Calculated properties

At the EAM (force field) level, Ni5Mo (P-62m) shows a wavenumber of the lowest-lying optical phonon at the Brillouin zone centre (negative if imaginary) of 113.0 cm^-1.

At the PBEsol level, GaNiSi2O6 (R3) (R3 site ordering, fraction of unlike pairs = 100%) shows a magnetization M of 0.11 μB/atom.

According to r2SCAN, ordered Mg0.125Zn0.875O (P3m1) has a ΔEf of -1.82 eV atom⁻¹.

According to HSE06, Al2Ga2Y3N7 (R3m) (with the lattice vectors of Sc3Ga2Al2N7) has a ⟨dNN⟩ of 2.114 Å and an average distance from the Y site to its 6 nearest neighbors of 2.255 Å.

At the optB86b-vdW level, AgGaSe2 (P-4m2) shows a Hill-averaged shear modulus GH of 15.61 GPa, a VRH Young's modulus of 42.81 GPa, an elastic stiffness c11 of 82.69 GPa, an elastic stiffness c12 of 30.08 GPa, an elastic stiffness c13 of 49.37 GPa and an elastic stiffness c33 of 81.61 GPa.

According to optB88-vdW, NiAs-type SnIr has an elastic stiffness c13 of 127.3 GPa, an elastic stiffness c33 of 259.8 GPa, an elastic stiffness c44 of 95.59 GPa, a Hill-averaged Poisson ratio of 0.361, an isotropic aggregate VP of 4.168 km s⁻¹ and a transverse sound velocity vt of the polycrystalline aggregate of 1.945 km s⁻¹.

According to r²SCAN+rVV10, RuCo3Rh8Mo4 (Cm) (remark: doubtful: it includes the strain energy of another functional's geometry) has a ΔEf of -0.16 eV atom⁻¹.

According to PBEsol, ordered Co2Si0.5Ge0.5 (Pmc21) (with the lattice vectors of Ru4SiGe) has a bulk modulus of 61 GPa.

According to PBEsol, Ni5Co2Fe5 (C2/m) (sheared by +2.25% between the [010] and [001] axes) has an average DOS within approximately ±0.4 eV of the Fermi level of 0.981 states/eV per atom, a spin polarization ratio near the Fermi energy of -43.34 %, a largest on-site spin moment of 2.663 μ_B, an energy difference ΔE with respect to the unstrained lattice of 2.299 meV atom⁻¹ and a shear stress τ of 3.039 GPa.

At the PBEsol+DMFT level, Al3CoTi2 (P63/mmc) shows a max. long-lived d moment (PM state) of 0.408 μ_B, a maximum short-time (τ = 0) d-shell moment of 1.671 μ_B and a quasiparticle mass enhancement of 1.373.

According to PBEsol, AgW3O8 (C2/m) has a volume of 26.0 Å³/atom.

According to HSE12, C8H18N2O4 (C2/m) (external pressure of 1.5 GPa) has a calculated energy gap of 7.19 eV.